Computed values

rev-vdW-DF2 predicts that the reaction Rh(acac)(cod)* → Rh(cod)* + acac* on Rh(111) precovered with 3.8 NH per nm² (1.57 nm² cell, acac: acetylacetonate, cod: 1,5-cyclooctadiene) (remark: DFT didn't follow the whole path) has a Rh-O distance in the transition state (breaking bond) of 2.37 Å, a magnitude of the transition state's imaginary frequency (rigid slab) of 60 cm-1, a net Bader charge on the adsorbate in the transition state of -0.53 e and a zero-point correction to the forward barrier of -0.05 eV.
ωB97X-D3(BJ) gives gaseous SnCl2(NH3)⁺ (doublet, cation of: amminedichlorotin) a zero-point energy of 1.125 eV, a lowest harmonic wavenumber of 30 cm-1 and a highest harmonic wavenumber of 3558 cm-1.